Computed values

[HSE06 + one-dimensional multiphonon theory] ZB gallium monoarsenide, Hf-on-Ga substitution (Hf_Ga), net spin 0 μB at charge +1 and 1 μB at charge 0 (remark: other routes probably dominate; such values missed their lab check badly, and real capture can be far faster): electron capture cross section by direct multiphonon emission at 300 K for the defect in charge state +1 = 3.4e-20 cm², electron capture cross section by direct multiphonon emission at 150 K for the defect in charge state +1 = 8.6e-20 cm², electron capture cross section by direct multiphonon emission at 450 K for the defect in charge state +1 = 2e-20 cm², direct multiphonon electron capture coefficient at 300 K for the defect in charge state +1 = 1.6e-12 cm³/s, local Arrhenius activation energy of the electron-capture cross-section σ_n at about 300 K, trap charge +1 before capture = -0.03 eV
[CCSD(T)//PBE0-D3(BJ)] the gas-phase reaction ZnCl(NHtBu) → ZnCl(NH2) + Me2C=CH2 (remark: not checked against measurements): enthalpy of activation at 298 K (one step) = 278.3 kJ mol⁻¹
[ωB97M-V//PBE0-D3(BJ)] gas-phase reaction PbBr3 → PbBr2 + Br: bond strength as the dissociation enthalpy at T = 298 K = 71.5 kJ mol⁻¹, ΔG_r at 298 K and 1 bar = 35 kJ mol⁻¹, ΔG_r at 500 K and 1 bar = 9 kJ mol⁻¹, ΔG_r at 700 K and 1 bar = -18 kJ mol⁻¹
[ωB97M(2) with measured sublimation enthalpies and rev-vdW-DF2's formation energy of the solid] reaction Ni(iPr-amd)2(g) + 2 SiH4(g) → NiSi2(s) + 2 CH3CH(CH3)NCCH2(g) + 2 CH3CN(g) + C2H2(g) + 8 H2(g), iPr-amd: N,N'-diisopropylacetamidinate (remark: the same calculation in ωB97M-V missed its lab check): enthalpy of reaction at 298 K = 6.34 eV
[ωB97M-V/C-PCM//B3LYP-D4] the aqueous cleavage of the Si-O bond of SiF3-OB(OH)2 (a cluster model of borosilicate glass) by HF, 3 further explicit waters, etchant at 1 mol/L, associative path (remark: this method missed its lab check): ΔG‡ of TS4 (Si–O bond scission) measured from the separated reactants at 25 °C = 18.4 kJ mol⁻¹, relative free energy of the product complex (PC) at 25 °C, with the sum of the isolated reactants set to zero = 1.8 kJ mol⁻¹
[ωB97M-V/SMD//B3LYP-D4] the aqueous cleavage of the Si-N bond of Si(NH2)2F-NHSiH3 (a cluster model of silicon nitride) by acetic acid, 3 further explicit waters, etchant at 1 mol/L, associative path (remark: this method missed its lab check): ΔG_RC relative to isolated reactants (T = 25 °C) = 24.3 kJ mol⁻¹, ΔG‡(TS1) vs. separated reactants (Si–O formation, 25 °C) = 30.6 kJ mol⁻¹, ΔG for forming the first intermediate, an adduct, from the separate reactants at 25 °C = 5.7 kJ mol⁻¹, relative Gibbs energy of the adduct INT2 (25 °C, separated reactants as zero) = -23.2 kJ mol⁻¹, ΔG(separated reactants → TS3) at 25 °C with 2 H transfers in TS3 = -8.6 kJ mol⁻¹, Gibbs free energy change for forming the third intermediate (adduct) from the isolated reactants at 25 °C = -32.3 kJ mol⁻¹
[r2SCAN+rVV10//rev-vdW-DF2] the reaction SiBrCH3* → SiCH3* + Br* on Si-terminated C49-TiSi2(021) (axes a < c < b) (remark: the same calculation in rev-vdW-DF2 missed its lab check; the saddle is mainly another motion than the bond's breaking): energy barrier for the surface reaction from the adsorbed initial state = 0.47 eV
[ωB97M-V//r2SCAN+rVV10 with a CCSD(T) cluster correction] mono-H-terminated Si(100)-(2×1) (one H bonded to each dimer atom), etch step H2O2(g) → H2O (near the surface, with no covalent bond to it) + O (on the site's own Si and its neighbour Si), with the surface's Si-Si (the named bond) parted (the first reaction of H2O2 near the Si-Si dimer bond of (*Si)2(*SiH)Si(OH)), 1.18 nm² cell (remark: not checked against measurements): E_ads before reaction (negative = bound) = -0.41 eV, energy of the product relative to the separated reactants = -5.92 eV
[r2SCAN+rVV10] (0001) surface of β-Si3N4 with 6.0 OH and 6.0 NH groups per square nanometre, reaction Mo(MeCp)(CO)2(NO) → Mo(MeCp)(CO)(NO)* + CO (Mo(MeCp)(CO)2(NO) = dicarbonyl(methylcyclopentadienyl)(nitrosyl)molybdenum), 1.50 nm² cell (remark: the slab has a lower form): length of the new Mo-O bond in the product = 2.23 Å
[HSE06 on r2SCAN geometries] amorphous InGaZnO4, Ga atom (bonded to 5 O; 3.00 Å from the defect) at interstitial H (charge -1; as H on metal; nearest metals Zn at 1.7 Å, In at 2.1 Å, Zn at 2.9 Å, Ga at 3.0 Å and In at 3.2 Å) (remark: such values missed their lab check; a learned potential made the glass; usually not the lowest form at this charge; includes a lasting rearrangement of the glass): ⁷¹Ga quadrupole coupling constant (C_Q) = 8.1 MHz
[r2SCAN+rVV10] borophosphosilicate glass with a 3:2:14 molar ratio of boron to phosphorus to silicon (model composition Si28B6P4O75), reaction P=O + NH3 → P(NH2)-OH of one molecule with one P=O bond, at one 1.46 Å bond picked for a low product, with the attacked P bonded to 4 O, and the double bond's O to 1 P (remark: this method missed its lab check on reaction energies; the glass is a bond-switching model; other bonds change too): reaction free energy (25 °C, 1 bar of each gas) = 0.33 eV, reaction free energy (400 °C, 1 bar of each gas) = 0.96 eV, reaction free energy (900 °C, 1 bar of each gas) = 1.76 eV
[harmonic transition-state theory on optB88-vdW//rev-vdW-DF2] *CH3CO → *CH2CO + *H over Rh(111) (remark: the same calculation in rev-vdW-DF2 missed its lab check on barriers): 200 °C forward rate constant, log10(k/s⁻¹) = 4.3, 300 °C forward rate constant, log10(k/s⁻¹) = 5.6, 400 °C forward rate constant, log10(k/s⁻¹) = 6.6, common logarithm of the rate constant of the back reaction in s⁻¹ per site, at 300 °C and unit coverages = 7.8